Computed values

* Ca4ZnAl(110) [P4/mmm], thickness t = 10.4 Å: HSE06 (remark: doubtful: it includes the strain energy of another functional's geometry) surface formation energy 0.59 J/m²
* KTaN2 [I-42d], (110) surface, 8.2 Å film: PBEsol surface formation energy 1.77 J/m²
* MgYRh4Sb2(11-20) [R-3m], thickness t = 11.1 Å: PBEsol surface formation energy 1.20 J/m²
* Au2In(101) [I4/mcm], thickness t = 9.1 Å: r2SCAN+D3(BJ)-ATM surface formation energy 0.93 J/m²
* Pd2Au3Sn2(110) [C2/m], thickness t = 9.8 Å: PET-OMat-S (machine-learned potential) surface formation energy 0.62 J/m²
* magnesium sulfide (MgS) [P42/mnm], (101) slab, thickness t = 10.5 Å: r2SCAN surface formation energy 0.69 J/m²
* MoAl4 [I4/m], (001) surface, 10.5 Å film: PET-OMat-S (machine-learned potential) surface formation energy 1.72 J/m²
* MgCd2HgTe4(11-20) [P3m1], thickness t = 11.5 Å: HSE06 surface formation energy 0.20 J/m²